According to LDA, Ti2N2O in C2/m has a theoretical band gap of 0.54 eV. According to r2SCAN-L, RbCdCl3 (rubidium cadmium chloride) in P63/mmc (remark: doubtful) has a hole conductivity effective mass (directional harmonic mean) of 1.251 m_0. At the rSCAN level, Nb2W2TiC5 (niobium tungsten titanium carbide) in P3m1 shows an atomic volume of 10.9 Å^3/atom. According to r2SCAN, Ba2SrMn2O8 (barium strontium manganese oxide) in R-3m (+1.5% biaxial strain in the (0001) plane) (remark: without LO-TO splitting) has a highest phonon wavenumber at q = 0 (without LO–TO splitting) of 875 1/cm. According to r2SCAN, Sr2HfSnO6 in C2/m has an atomic volume of 13.5 Å^3/atom. At the HISS level, NaCaYF6 (sodium calcium yttrium fluoride) in P3 (remark: doubtful) shows a hole conductivity effective mass (directional harmonic mean) of 2.023 m_0. According to BEEF-vdW, HfZrPtSe3STe2 in Cm has an atomic volume of 27.5 Å^3/atom. At the PBEsol level, Rb4Li2BiSb (rubidium lithium bismuth antimonide) in Amm2 (+3% uniaxial strain along [001], other dimensions held) shows a lowest zone-center optical phonon frequency (negative if imaginary) of 41.45 1/cm. According to PBEsol, SrYF5 (strontium yttrium fluoride) in P-1 (remark: without LO-TO splitting) has a highest phonon wavenumber at q = 0 (without LO–TO splitting) of 463 1/cm. According to TM, the Ca-Y-Rh compound CaYRh4 in F-43m has an average DOS within approximately ±0.4 eV of the Fermi level of 0.844 states/eV per atom. According to r2SCAN, RuCoPbO6 (ruthenium cobalt lead oxide) in P312 (at 4 GPa) has a lowest zone-center optical phonon frequency (negative if imaginary) of 108.2 1/cm. At the PET-MAD-S 1.6+D3(BJ) (machine-learned potential) level, In5N2P3 in R3m (remark: without LO-TO splitting) shows a highest phonon wavenumber at q = 0 (without LO–TO splitting) of 548 1/cm. At the PBEsol+DMFT level, HfCrC (hafnium chromium carbide) in P3m1 shows a theoretical band gap of 0.00 eV. According to HSE06, B4CO4 in I-4 has a lattice parameter a of 5.686 Å, a lattice parameter c of 3.679 Å, a calculated density of 3.330 g/cm3 and an average nearest-neighbour interatomic distance of 1.499 Å. At the PBEsol level, the Ti-Ru-Pt-Ga compound Ti2RuPtGa2 in P-6m2 shows a B_0 of 184 GPa. At the rVV10 level, HfPt2S6 (hafnium platinum sulfide) in C2/m (remark: without LO-TO splitting) shows a highest phonon wavenumber at q = 0 (without LO–TO splitting) of 328 1/cm. At the PET-OMat-S (machine-learned potential) level, ordered ZnIn0.5Al1.5O4 in R-3m shows a B_0 of 166 GPa. According to PBEsol, Ca3S2Te in P-3m1 (-2.25% biaxial strain in the (0001) plane) (remark: without LO-TO splitting) has a highest phonon wavenumber at q = 0 (without LO–TO splitting) of 302 1/cm. At the evGW@r2SCAN level, GaBNAs in P-6m2 (-1% biaxial strain in the (0001) plane) shows a theoretical smallest direct gap of 0.584 eV. According to optB88-vdW, Co2Ge2STe3 in R3m has an average DOS within approximately ±0.2 eV of the Fermi level of 0.575 states/eV per atom. At the r2SCAN level, ordered AlSb0.25As0.75 in Pm-3m shows an average DOS within approximately ±0.4 eV of the Fermi level of 0.390 states/eV per atom and a largest normal-mode wavenumber at the simulation cell's Brillouin-zone center of 304.3 1/cm. According to PET-OMat-S+D3(BJ) (machine-learned potential), ZnHfN2 in P3m1 (at 15 GPa) has an atomic volume of 11.2 Å^3/atom. At the PBEsol level, InTaO4 in I41/a (on the lattice of BiTaO4) shows an average ε_∞ of 5.444, a directionally averaged long-wavelength refractive index of 2.333 and a birefringence n_∥ − n_⊥ relative to the optic axis of -0.116. At the GAM level, ZrMnCoGe (zirconium manganese cobalt germanide) in F-43m (remark: doubtful: the gap is so narrow that the bands may be crossed or inverted) shows a theoretical smallest direct gap of 0.115 eV. According to r2SCAN, V6GeSn5 in P3m1 (remark: doubtful) has a formation energy of 0.60 eV per atom. At the SevenNet-0 (machine-learned potential) level, Ga4Al2AsSb5 in P3m1 shows a B_0 of 45 GPa. At the r2SCAN+D4 level, MgHgZnSe3 (magnesium mercury zinc selenide) in P3m1 (-1% biaxial strain in the (11-20) plane) shows a strain energy of 1.385 meV per atom and an average in-plane stress (tensile positive) of -0.854 GPa. According to HSE06, Pd5SnSi (palladium tin silicide) in P4/mmm has an average DOS within approximately ±0.2 eV of the Fermi level of 0.124 states/eV per atom. At the PBEsol level, NbGe (niobium germanide) in P213 shows a theoretical band gap of 0.00 eV. According to PBEsol, the Zr-Au-Cu compound Zr2AuCu in I4/mmm has an electrical resistivity at 300 K of 26.5 uOhm cm. At the PET-MAD-S 1.6 (machine-learned potential) level, Fr2NbSeI3Cl2 in Cm shows an atomic volume of 38.9 Å^3/atom. At the r2SCAN level, AgTlInAlF6 in F-43m shows a formation energy of -2.55 eV per atom.